Simulation summary

With HSE06, we obtain for an O vacancy in the interfacial region between Al2O3 and the Ga-terminated GaAs(001) substrate (0.1 Å into the amorphous Al2O3 from interface 2, the lower cation-terminated (001) face of GaAs against Al2O3, at a site bonded to 1 Al + 2 Ga) (remark: one site in one model; a lower structure may be missing; this method missed its lab check) a transition level above valence band of GaAs (+2/0) of 0.24 eV, a transition level below conduction band of GaAs (+2/0) of 1.01 eV, a transition level above valence band of amorphous Al2O3 (+2/0) of 3.01 eV and a transition level below conduction band of amorphous Al2O3 (+2/0) of 2.43 eV.
With r2SCAN, we obtain for H_i near the interface of Al0.25Ga0.75As grown pseudomorphically on GaAs(001) (0.1 Å inside GaAs from interface 1, neighbours 1 As + 1 Ga (charge +1) and 1 Ga (charge -1)) (remark: one site in one model; one charge is only metastable; the same calculation in HSE06 missed its lab check) a transition level above valence band of GaAs (+1/0) of 0.93 eV.